First-principles data

cubic Ba2ZrSnO6 [Fm-3m] was studied in revTPSS, where its ΔE_f equals -2.86 eV atom⁻¹.